Computed values

| Formula | Symmetry | Method | Result |
|---|---|---|---|
| Sc$_{2}$BiTe | R3m | r2SCAN+rVV10 | free-carrier plasma energy without interband screening 2.24 eV; lowest bare plasma energy over all polarisations 1.57 eV; lowest plasmon excitation energy 15.89 eV; absorptance averaged over the solar spectrum in the opaque limit 59 %; T$_{lum}$ (film thickness 10 nm) 34 %; width of the hyperbolic region 0.05 eV |
| ScFePH | P4/nmm | r2SCAN | free-carrier plasma energy without interband screening 1.81 eV; lowest bare plasma energy over all polarisations 1.70 eV; lowest plasmon excitation energy 18.71 eV; absorptance averaged over the solar spectrum in the opaque limit 49 %; T$_{lum}$ (film thickness 10 nm) 30 %; width of the hyperbolic region 0.00 eV |
| CaPt8P2 | C2/m | r2SCAN | free-carrier plasma energy without interband screening 3.96 eV; lowest bare plasma energy over all polarisations 3.15 eV; plasmonic FOM (−Re ε/Im ε) at 633 nm 0.21; absorptance averaged over the solar spectrum in the opaque limit 39 %; T$_{lum}$ (film thickness 10 nm) 24 %; width of the hyperbolic region 0.00 eV |
| RhSb | P63/mmc | r2SCAN | free-carrier plasma energy without interband screening 6.36 eV; lowest bare plasma energy over all polarisations 5.46 eV; lowest plasmon excitation energy 17.50 eV; plasmonic FOM (−Re ε/Im ε) at 633 nm 0.36; absorptance averaged over the solar spectrum in the opaque limit 39 %; T$_{lum}$ (film thickness 10 nm) 36 % |
| Ba$_{3}$Cu$_{2}$ | P4/mbm | r2SCAN | free-carrier plasma energy without interband screening 2.17 eV; lowest bare plasma energy over all polarisations 2.03 eV; lowest plasmon excitation energy 2.84 eV; energy width of the transparent range above the plasmon 0.00 eV; plasmonic FOM (−Re ε/Im ε) at 633 nm 0.46; absorptance averaged over the solar spectrum in the opaque limit 41 % |
| Ru3Ir | P63/mmc | r2SCAN | free-carrier plasma energy without interband screening 8.28 eV; lowest bare plasma energy over all polarisations 8.02 eV; lowest plasmon excitation energy 10.77 eV; absorptance averaged over the solar spectrum in the opaque limit 28 %; T$_{lum}$ (film thickness 10 nm) 6 %; width of the hyperbolic region 0.00 eV |
| Y$_{3}$Ag$_{5}$Zn$_{6}$ | Immm | r2SCAN | free-carrier plasma energy without interband screening 4.12 eV; lowest bare plasma energy over all polarisations 3.29 eV; lowest plasmon excitation energy 11.62 eV; plasmonic FOM (−Re ε/Im ε) at 633 nm 0.91; absorptance averaged over the solar spectrum in the opaque limit 30 %; T$_{lum}$ (film thickness 10 nm) 33 % |
| NdRh3C | Pm-3m, No. 221 | r2SCAN | free-carrier plasma energy without interband screening 2.64 eV; lowest plasmon excitation energy 7.38 eV; absorptance averaged over the solar spectrum in the opaque limit 49 %; T$_{lum}$ (film thickness 10 nm) 16 %; ⟨ε$_{2}$^inter⟩ (800–2500 nm) 22 |
| YSe$_{2}$S | Cmcm | r2SCAN+rVV10 | free-carrier plasma energy without interband screening 7.11 eV; lowest bare plasma energy over all polarisations 0.31 eV; lowest plasmon excitation energy 3.49 eV; energy width of the transparent range above the plasmon 0.00 eV; plasmonic FOM (−Re ε/Im ε) at 633 nm 4.2; absorptance averaged over the solar spectrum in the opaque limit 35 % |
| MgHfZrCu | P4mm | r2SCAN | free-carrier plasma energy without interband screening 3.49 eV; lowest bare plasma energy over all polarisations 2.88 eV; lowest plasmon excitation energy 14.85 eV; plasmonic FOM (−Re ε/Im ε) at 633 nm 0.17; absorptance averaged over the solar spectrum in the opaque limit 39 %; T$_{lum}$ (film thickness 10 nm) 21 % |
| Mg$_{6}$CuIn | I4/mmm | r2SCAN | free-carrier plasma energy without interband screening 7.52 eV; lowest bare plasma energy over all polarisations 7.44 eV; lowest plasmon excitation energy 11.51 eV; plasmonic FOM (−Re ε/Im ε) at 633 nm 2.2; absorptance averaged over the solar spectrum in the opaque limit 13 %; T$_{lum}$ (film thickness 10 nm) 21 % |
| YNi2Si3 | I4/mmm | r2SCAN | free-carrier plasma energy without interband screening 4.29 eV; lowest bare plasma energy over all polarisations 3.21 eV; lowest plasmon excitation energy 17.72 eV; plasmonic FOM (−Re ε/Im ε) at 633 nm 0.16; absorptance averaged over the solar spectrum in the opaque limit 45 %; T$_{lum}$ (film thickness 10 nm) 38 % |
| MnRh$_{2}$Ga$_{3}$ | P4/mmm | r2SCAN | free-carrier plasma energy without interband screening 3.77 eV; lowest bare plasma energy over all polarisations 3.68 eV; lowest plasmon excitation energy 18.95 eV; plasmonic FOM (−Re ε/Im ε) at 633 nm 0.08; absorptance averaged over the solar spectrum in the opaque limit 43 %; T$_{lum}$ (film thickness 10 nm) 29 % |
| CaPtAl4 | Pmma | r2SCAN | free-carrier plasma energy without interband screening 3.15 eV; lowest bare plasma energy over all polarisations 3.00 eV; lowest plasmon excitation energy 14.95 eV; absorptance averaged over the solar spectrum in the opaque limit 43 %; T$_{lum}$ (film thickness 10 nm) 12 %; width of the hyperbolic region 0.00 eV |
| La$_{3}$Ni$_{2}$Zn$_{2}$ | C2/m | r2SCAN | free-carrier plasma energy without interband screening 3.14 eV; lowest bare plasma energy over all polarisations 2.83 eV; lowest plasmon excitation energy 11.71 eV; plasmonic FOM (−Re ε/Im ε) at 633 nm 0.36; absorptance averaged over the solar spectrum in the opaque limit 38 %; T$_{lum}$ (film thickness 10 nm) 27 % |
| Y$_{4}$PtSeS$_{2}$ | P2/m | r2SCAN | free-carrier plasma energy without interband screening 2.98 eV; lowest bare plasma energy over all polarisations 2.76 eV; lowest plasmon excitation energy 12.64 eV; absorptance averaged over the solar spectrum in the opaque limit 54 %; T$_{lum}$ (film thickness 10 nm) 54 %; width of the hyperbolic region 0.00 eV |
| CuAu$_{4}$Al$_{3}$ | I4/mmm | r2SCAN | free-carrier plasma energy without interband screening 7.24 eV; lowest bare plasma energy over all polarisations 6.08 eV; lowest plasmon excitation energy 16.21 eV; plasmonic FOM (−Re ε/Im ε) at 633 nm 0.68; absorptance averaged over the solar spectrum in the opaque limit 24 %; T$_{lum}$ (film thickness 10 nm) 17 % |
| Ca$_{3}$Mg$_{2}$Al | P4/mmm | r2SCAN | free-carrier plasma energy without interband screening 4.88 eV; lowest bare plasma energy over all polarisations 4.67 eV; lowest plasmon excitation energy 10.54 eV; plasmonic FOM (−Re ε/Im ε) at 633 nm 0.57; absorptance averaged over the solar spectrum in the opaque limit 32 %; T$_{lum}$ (film thickness 10 nm) 37 % |
| Hf$_{3}$N$_{2}$ | R3m | r2SCAN | free-carrier plasma energy without interband screening 3.25 eV; lowest bare plasma energy over all polarisations 2.96 eV; lowest plasmon excitation energy 14.82 eV; plasmonic FOM (−Re ε/Im ε) at 633 nm 0.06; absorptance averaged over the solar spectrum in the opaque limit 48 %; T$_{lum}$ (film thickness 10 nm) 40 % |
| La2RhGa8 | P4/mmm | r2SCAN | free-carrier plasma energy without interband screening 4.72 eV; lowest bare plasma energy over all polarisations 2.94 eV; lowest plasmon excitation energy 13.64 eV; plasmonic FOM (−Re ε/Im ε) at 633 nm 0.28; absorptance averaged over the solar spectrum in the opaque limit 33 %; T$_{lum}$ (film thickness 10 nm) 17 % |
| Ba$_{2}$Au$_{3}$InGa$_{4}$ | P$\bar{4}$m2 | r2SCAN | free-carrier plasma energy without interband screening 4.49 eV; lowest bare plasma energy over all polarisations 3.40 eV; lowest plasmon excitation energy 11.05 eV; plasmonic FOM (−Re ε/Im ε) at 633 nm 0.29; absorptance averaged over the solar spectrum in the opaque limit 38 %; T$_{lum}$ (film thickness 10 nm) 28 % |
| Sr2Pd2Cu | C2/c | r2SCAN | free-carrier plasma energy without interband screening 3.44 eV; lowest bare plasma energy over all polarisations 3.12 eV; lowest plasmon excitation energy 7.10 eV; plasmonic FOM (−Re ε/Im ε) at 633 nm 0.17; absorptance averaged over the solar spectrum in the opaque limit 47 %; T$_{lum}$ (film thickness 10 nm) 39 % |
| Cu$_{2}$AgAl | Pmmn | r2SCAN | free-carrier plasma energy without interband screening 7.85 eV; lowest bare plasma energy over all polarisations 7.30 eV; lowest plasmon excitation energy 13.35 eV; plasmonic FOM (−Re ε/Im ε) at 633 nm 2.8; absorptance averaged over the solar spectrum in the opaque limit 22 %; T$_{lum}$ (film thickness 10 nm) 54 % |
| Nb2BP | P63/mmc | r2SCAN | free-carrier plasma energy without interband screening 3.36 eV; lowest bare plasma energy over all polarisations 2.96 eV; lowest plasmon excitation energy 21.33 eV; absorptance averaged over the solar spectrum in the opaque limit 48 %; T$_{lum}$ (film thickness 10 nm) 29 %; width of the hyperbolic region 0.00 eV |
| La2RhAgZn | P21/m | r2SCAN | free-carrier plasma energy without interband screening 2.77 eV; lowest bare plasma energy over all polarisations 2.20 eV; lowest plasmon excitation energy 11.40 eV; plasmonic FOM (−Re ε/Im ε) at 633 nm 0.19; absorptance averaged over the solar spectrum in the opaque limit 41 %; T$_{lum}$ (film thickness 10 nm) 29 % |
| CaNi$_{2}$Ir$_{3}$ | P6/mmm | r2SCAN | free-carrier plasma energy without interband screening 4.99 eV; lowest bare plasma energy over all polarisations 4.21 eV; lowest plasmon excitation energy 9.75 eV; plasmonic FOM (−Re ε/Im ε) at 633 nm 0.30; absorptance averaged over the solar spectrum in the opaque limit 29 %; T$_{lum}$ (film thickness 10 nm) 14 % |
| Cu2AuZn | Pmm2 | r2SCAN | free-carrier plasma energy without interband screening 8.39 eV; lowest bare plasma energy over all polarisations 8.29 eV; plasmonic FOM (−Re ε/Im ε) at 633 nm 3.6; absorptance averaged over the solar spectrum in the opaque limit 19 %; T$_{lum}$ (film thickness 10 nm) 48 %; width of the hyperbolic region 0.00 eV |
| WMoRuRh | Pmmm | r2SCAN | free-carrier plasma energy without interband screening 7.78 eV; lowest bare plasma energy over all polarisations 7.42 eV; lowest plasmon excitation energy 10.22 eV; plasmonic FOM (−Re ε/Im ε) at 633 nm 0.11; absorptance averaged over the solar spectrum in the opaque limit 32 %; T$_{lum}$ (film thickness 10 nm) 12 % |
| SrNi$_{2}$Ga$_{2}$ | P4/nmm | r2SCAN | free-carrier plasma energy without interband screening 4.53 eV; lowest bare plasma energy over all polarisations 3.15 eV; lowest plasmon excitation energy 12.61 eV; plasmonic FOM (−Re ε/Im ε) at 633 nm 0.71; absorptance averaged over the solar spectrum in the opaque limit 33 %; T$_{lum}$ (film thickness 10 nm) 34 % |
| Rh$_{3}$CuGa$_{4}$ | I4/mmm | r2SCAN | free-carrier plasma energy without interband screening 4.06 eV; lowest bare plasma energy over all polarisations 3.45 eV; lowest plasmon excitation energy 18.23 eV; plasmonic FOM (−Re ε/Im ε) at 633 nm 0.27; absorptance averaged over the solar spectrum in the opaque limit 42 %; T$_{lum}$ (film thickness 10 nm) 31 % |
| SrAg2In2 | I4/mmm | r2SCAN | free-carrier plasma energy without interband screening 6.22 eV; lowest bare plasma energy over all polarisations 5.10 eV; lowest plasmon excitation energy 10.00 eV; plasmonic FOM (−Re ε/Im ε) at 633 nm 1.8; absorptance averaged over the solar spectrum in the opaque limit 26 %; T$_{lum}$ (film thickness 10 nm) 43 % |
| La$_{2}$IrGa$_{10}$ | I4/mmm | r2SCAN | free-carrier plasma energy without interband screening 3.68 eV; lowest bare plasma energy over all polarisations 2.88 eV; lowest plasmon excitation energy 13.97 eV; plasmonic FOM (−Re ε/Im ε) at 633 nm 0.03; absorptance averaged over the solar spectrum in the opaque limit 38 %; T$_{lum}$ (film thickness 10 nm) 16 % |